Computed values

1. cubic ZnS, platinum in an interstitial position (Ptᵢ), in the most stable geometry along its diffusion pathway: r2SCAN (remark: not checked against measurements) relaxation volume ΔV_rel of the 0 charge state 23.0 Å^3